First-principles data

crystal, symmetry, system, functional, remark, result
adsorbed oxygen atom on a molybdenum (321) surface already carrying 2.4 cyclopentadienyl ligands per square nanometer, -, supercell area of 1.67 nm², rev-vdW-DF2, this method missed its lab check on clean surfaces; the layer has a lower arrangement that the search missed, formation energy (against H2O(g) and H2(g)) -1.74 eV
monoclinic hafnium dioxide, -, "W substituting for Hf adjacent to Lu substituting for Hf, most stable geometry for each charge state", DD-r²SCAN, the supercell may bias an open shell's anisotropy; not checked against measurements, "lowest principal value of the elastic dipole (positive if it expands the crystal) (charge -1, Fermi level at the valence band top) 1.1 eV; middle principal value of the elastic dipole (positive if it expands the crystal) (charge -1, Fermi level at the valence band top) 2.8 eV; highest principal value of the elastic dipole (positive if it expands the crystal) (charge -1, Fermi level at the valence band top) 7.9 eV"
"partially Br-exchanged AlN(10-10) (2.2 OH per nm² replaced by Br), originally with one OH on each top Al and one H on each top N", -, "reaction OH(surface) + 1/2 Br2(g) → Br(surface) + 1/2 O2(g) + 1/2 H2(g), 0.93 nm² supercell", r²SCAN+rVV10, not checked against measurements; the starting surface has a lower form, mean reaction energy (from zero up to this coverage) 1.82 eV
"Al0.86B0.14N (wurtzite, bulk)", -, "ordered alloy with zigzag chains of the rarer cation, stress-free", r²SCAN+rVV10, not checked against measurements, edge a of its 28-atom cell 8.015 Å; edge b of its 28-atom cell 8.035 Å; edge c of its 28-atom cell 4.827 Å
gas-phase dissociative ionization e⁻ + AlMe2(Me-amd) → AlMe(Me-amd)⁺ + CH3 + 2 e⁻, -, "Me-amd: N,N'-dimethylacetamidinato", CCSD(T)//ωB97X-D3(BJ), not checked against measurements, thermochemical threshold energy at 0 K 8.58 eV
"amorphous mixed oxide of indium, gallium and zinc in the atomic proportions 1:4:1", -, "In atom (with a share of the trapped electrons; neighbours O at 2.16, 2.21 and 2.30 Å; nearest metal Ga at 2.99 Å; 3.71 Å from the defect) at interstitial H (charge -1; as a hydroxyl; nearest metals Ga at 2.4 Å, Ga at 2.7 Å, In at 2.8 Å, In at 3.0 Å and Ga at 3.1 Å)", LAK on r²SCAN geometries, "such values missed their lab check, which had only other elements; a learned potential made the glass; metals trap two of the electrons, and in HSE06 such forms are almost never as stable as charge +1", quadrupole coupling C_Q of ¹¹⁵In -380 MHz; field-gradient asymmetry η 0.62
germanium, -, "vanadium at an interstitial site, most stable geometry for each charge state", DD-r²SCAN, -, "isotropic principal value of the elastic dipole (positive if it expands the crystal) (charge +2, Fermi level at the valence band top) 6.6 eV"
"InP(100)-(2×2), ending in P dimers with one H each", -, "etch step *PH + HCl(g) → Cl (on 2 In) + *PH-H (HCl splitting its H-Cl bond), 1.39 nm² supercell", r²SCAN+rVV10, -, length of the new P-H bond in the product 1.42 Å
ZrB2, P6/mmm, Ga on B's site, DFT-r2SCAN, -, Bader charge of Ga -0.53 e; magnetic moment of Ga 0 μB; relaxation volume 10.9 Å³; shortest Ga-B distance 2.01 Å
gas-phase formation of WF3I3 and HF from WF4I2 and HI by protonolysis, -, -, ωB97X-D3(BJ), -, reaction entropy at 298 K and 1 bar 9.1 J/(mol K); zero-point contribution to the reaction enthalpy 4.9 kJ/mol
tetragonal tungsten silicide, "I4/mmm, No. 139", "S bound to the Si vacancy, S adjacent to 5 W and 9 Si", DFT-r2SCAN, "rough, from a coarse k-mesh", relaxation volume 0.9 Å³
amorphous In-Ga-Zn oxide (In:Ga:Zn = 1:3:2), -, "O atom (neighbours Ga at 1.83 Å (which has 4 O), Ga at 1.88 Å (3 O), Zn at 2.00 Å (4 O); 3.03 Å from the defect) at an O vacancy holding one H (charge 0; as H on metal; the missing O was bonded to 1 In and 2 Ga; nearest metals Ga at 1.7 Å, In at 2.2 Å, Ga at 2.8 Å, Ga at 2.8 Å and Ga at 3.3 Å)", LAK on r²SCAN geometries, a learned potential made the glass; this form is never the stable one in HSE06, net s spin on the atom (in its PAW sphere) 0.008 electrons; net p spin on the atom (in its PAW sphere) 0.062 electrons
parallel bilayer of CdI2-type ZnBr2 on SnSe2 sliding from AbC AbC to AbC BcA stacking, -, "stacking listed bottom to top, anions in uppercase, layers strained to a common in-plane lattice constant", r²SCAN+rVV10, "not checked against measurements; rough, as the fitted sliding curve is poor", sliding barrier (out of AbC AbC stacking) 14.58 meV per unit cell; sliding barrier per area (out of AbC AbC stacking) 1.179 meV/Å²; sliding barrier (out of AbC BcA stacking) 10.11 meV per unit cell
a single Y adatom on monolayer WSe2, -, -, r²SCAN+rVV10, this method missed its lab check on metal adatoms, adsorption energy from the free atom (negative if bound) -1.683 eV
α-cristobalite SiO2(101) surface with 4.9 single silanol groups per nm², -, "C atom (in C13H17O4Zr; bonded to 3 C and Zr) of the adsorbed product of the step O-Zr(MeCp)2(OMe)* + O3 → O-Zr(MeCp)(OMe)(MeCpO3)* (earlier: Zr(MeCp)2Me(OMe) binds at O-H and loses Me as CH4), areal coverage of 0.61 per square nanometer", r²SCAN ΔSCF on r²SCAN+rVV10 geometries, not checked against measurements; the product may have lower forms, core-level C 1s binding-energy shift (relative to C bonded to 3 C and Zr in gaseous Zr(MeCp)2Me(OMe)) 0.88 eV; initial-state part of the C 1s shift (relative to C bonded to 3 C and Zr in gaseous Zr(MeCp)2Me(OMe)) 1.36 eV; final-state (screening) part of the C 1s shift (relative to C bonded to 3 C and Zr in gaseous Zr(MeCp)2Me(OMe)) -0.48 eV
the aqueous cleavage of the Si-C bond of Si(OSiH3)(OH)2-CH3 (a cluster model of a low-k organosilicate) by NH2O⁻, -, "3 further explicit waters, etchant at 1 mol/L, associative path", ωB97M-V/C-PCM//B3LYP-D4, "this method missed its lab check; the change with temperature is unreliable; B3LYP-D4 and ωB97M-V disagree, so the saddle may be misplaced", "log10 of the Eyring rate per bond in s⁻¹ (80 °C, 1 mol/L of etchant) -9.1"
amorphous In-Ga mixed oxide with a molar In-to-Ga ratio of 1:5, -, "O atom (of a hydroxyl; neighbours Ga at 1.88 Å (which has 5 O), Ga at 1.88 Å (4 O); H at 0.971 Å; 0.97 Å from the defect) at interstitial H (charge +1; as a hydroxyl; nearest metals Ga at 2.4 Å, Ga at 2.5 Å, Ga at 2.7 Å, Ga at 2.7 Å and In at 3.5 Å), 1 eV broadening, energies calibrated against the measured ZnO peak", LAK with a full core hole on r²SCAN geometries, not checked against measurements; a learned potential made the glass; includes a lasting rearrangement of the glass, peak cross-section of the O K-edge absorption (the only peak) 1.62 Mb
TiB2, P6/mmm, "dissolved Zn, rich limits set by the pure elements or spontaneous vacancies, ignoring other compounds", RPBE on r²SCAN geometries, the same calculation in r2SCAN missed its lab check; may not be converged with the cell's size; this route is in doubt, "equilibrium activation energy of diffusion by Ti vacancies, from its most stable site (Ti-rich) 12.06 eV; equilibrium activation energy of diffusion by Ti vacancies, from its most stable site (B-rich) 6.74 eV"
gas-phase formation of TiBrF3 and BBr2F from TiF4 and BBr3 via ligand exchange, -, -, ωB97M-V//ωB97X-D3(BJ), not checked against measurements, reaction enthalpy at 298 K -40.1 kJ/mol; Gibbs energy of reaction at 100 °C and 1 bar -47.7 kJ/mol; Gibbs energy of reaction at 200 °C and 1 bar -49.7 kJ/mol; Gibbs energy of reaction at 300 °C and 1 bar -51.6 kJ/mol; Gibbs energy of reaction at 400 °C and 1 bar -53.5 kJ/mol
3C-carborundum, -, "B substituting for Si adjacent to B substituting for C, 3C polytype, charge +1, spin 1/2, about Cs symmetry, nucleus: B with 3 Si at 1.93 to 1.99 Å, part of the defect and with the most spin", DFT-HSE06, probably depends on the cell's size; in a test radical the isotropic part was over 25% off the all-electron value, isotropic ¹¹B hyperfine coupling a 0.86 MHz; axial ¹¹B hyperfine coupling b (A∥ = a + 2b) 21.8 MHz
the reaction IrCp(CO)2* → IrCp(CO)* + CO* on Ir(111) precovered with 5.6 CO per nm², -, 1.61 nm² cell, harmonic transition-state theory on r²SCAN+rVV10//rev-vdW-DF2, "the same calculation in rev-vdW-DF2 missed its lab check on clean surfaces' barriers; an adsorbate's ring lies on the surface, and has nearly left its metal; may be too fast, as any rise to the separated fragments isn't counted", log10 of the forward rate constant in s⁻¹ (200 °C) 10.3; log10 of the forward rate constant in s⁻¹ (300 °C) 10.7; log10 of the forward rate constant in s⁻¹ (400 °C) 11.0
TiI4* → TiI3* + I* on Si/Ti-terminated Ti5Si3(0001), -, -, rev-vdW-DF2, "this method missed its lab check; the program warned about an electronic state; it probably has a faster way to split; no saddle, as the path falls straight to the products; further bonds break past the saddle; the top lies below the separated reactants or products", energy of the proposed path's top above the adsorbed reactant -0.06 eV; energy of the proposed path's top relative to the gas-phase reactant -3.69 eV
"one Pb atom on free-standing monolayer 1H-NbS2 with two S vacancies, one in each face and as close as they can be", -, -, r²SCAN+rVV10 on rev-vdW-DF2 geometries, "this method missed its lab check; noisy, as this method makes the sheet falsely magnetic; a lower state that displaces an atom of the sheet isn't counted", "binding energy (at its deepest site, against the free atom, positive if bound) 3.98 eV; energy relative to an adatom on the pristine sheet (at its deepest site) -0.28 eV"
amorphous In-Zn mixed oxide with a molar In-to-Zn ratio of 1:3, -, "O atom (bonded to 1 In and 3 Zn; 3.70 Å from the defect) at an O vacancy holding two H (charge 0; as two H on metals; the missing O was bonded to 4 Zn; nearest metals Zn at 1.7 Å, Zn at 2.0 Å, Zn at 2.5 Å, Zn at 3.1 Å and Zn at 3.4 Å)", DFT-r2SCAN, not checked against measurements; a learned potential made the glass; includes a lasting rearrangement of the glass; with the core hole its sign may differ, initial-state O 1s binding-energy shift (relative to its element's mean in the defect-free film) -0.20 eV; initial-state O 1s binding-energy shift (relative to the same atom without the defect) -0.18 eV
amorphous In-Ga-Zn oxide (In:Ga:Zn = 3:2:1), -, "Zn atom (neighbours O at 1.92, 1.92, 2.03 and 2.23 Å; nearest metal In at 3.08 Å; 2.61 Å from the defect) at an O vacancy (charge +2; the missing O was bonded to 1 In, 1 Ga and 2 Zn; nearest metals In at 2.2 Å, Zn at 2.3 Å, Ga at 2.5 Å, Zn at 2.6 Å and In at 3.6 Å)", r²SCAN ΔSCF, "not checked against measurements; a learned potential made the glass; includes a lasting rearrangement of the glass; without the cell's charged background, about 0.2 eV higher per unit of positive charge", core-level Zn 2p binding-energy shift (relative to its element's mean in the defect-free film) 0.60 eV
a-Al2O3/a-InGa3Zn2O8 stack, -, "O atom (bonded to 1 H at 0.96 Å, 1 Al at 1.88 Å and 1 Ga at 1.97 Å; bonded to the added H; 0.4 Å into the amorphous Al2O3 from the interface) at an O vacancy with added 2 H (charge +2; 0.9 Å into the amorphous InGa3Zn2O8 from the interface) in a stack", r²SCAN ΔSCF on HSE06 geometries, atoms' shifts narrowly missed their lab check; one small model of the interface; includes a wider rearrangement of the stack, core-level O 1s binding-energy shift (relative to the mean line inside the amorphous Al2O3 without the defect) 0.72 eV
N vacancy near the interface of SiO2 on Si3N4 (model 2), -, "a-Si3N4 side, 6.3 Å from interface 2, site with 3 Si nearest neighbors", DFT-HSE06, one site in one model, "net spin moment (charge state +2) 1 μB; shortest distance across the vacancy, Si-Si (charge state +2) 3.11 Å; largest Hirshfeld spin of one atom, on Si (charge state +2) 0.62 μB"
"aqueous conversion of [TaO(C6H8N3O2)(OH)2] (distorted octahedral, singlet, ligand bound by 1 amine N, 1 carboxyl O and 1 ring N, protonated at ring N) to [TaO(C6H9N3O2)(OH)3] (octahedral, singlet, ligand bound by 1 amine N and 1 carboxyl O, protonated at ring N ×2)", -, "balanced by liquid water; ligand, in any protonation state: L-histidinate", r²SCAN-D4/SMD//B3LYP-D4 with no outer waters, not checked against measurements, standard Gibbs energy change at 25 °C 22.8 kJ/mol
theta-aluminium oxide, -, "H at an interstitial site adjacent to Mg substituting for Al, charge -1, spin 1/2, on the Al site with 6 O at a mean 1.93 Å, about C1 symmetry, nucleus: H with 1 O at 1.43 Å, part of the defect and with the most spin", r²SCAN on HSE06 geometries, this charge is never the stable one, isotropic ¹H hyperfine coupling a 809 MHz; axial ¹H hyperfine coupling b (A∥ = a + 2b) 12.5 MHz; net spin on the atom (in its Voronoi cell) 0.496 electrons
amorphous In-Zn oxide (In:Zn = 1:2), -, "O atom (neighbours Zn at 1.93 Å (which has 4 O), In at 2.05 Å (5 O), In at 2.13 Å (6 O); 3.23 Å from the defect) at an O vacancy (charge +2; the missing O was bonded to 3 Zn; nearest metals Zn at 2.1 Å, Zn at 2.2 Å, Zn at 2.8 Å, Zn at 2.8 Å and Zn at 3.2 Å), 1 eV broadening, energy scale calibrated to ZnO's measured peak", LAK with a full core hole on r²SCAN geometries, not checked against measurements; a learned potential made the glass, peak cross-section of the O K-edge absorption (1st of 2 peaks) 0.66 Mb; peak cross-section of the O K-edge absorption (2nd of 2 peaks) 0.93 Mb
tetragonal titanium aluminum nitride (TiAlN2), "I41/amd, No. 141", "S bound to the Al vacancy, S–N coordination 2, one Ti shifted from its own site onto the Al sublattice, vacancy formation included, S supplied by H2S giving off H2, removed Al referenced to the element", RPBE on rescaled r²SCAN geometries, not checked against measurements, solution energy (without zero-point energy) 5.88 eV; solution energy (with zero-point energy from r2SCAN) 5.82 eV
Al on In's site with added F near the interface of amorphous HfO2 on amorphous In2O3, -, 0.3 Å into the amorphous In2O3 from interface 1, HISS, one site in one model; the passivant doesn't stay bonded at the defect; its depth differs with its charge; the same calculation in HSE06 missed its lab check, transition level above valence band of amorphous In2O3 (0/-1) 1.45 eV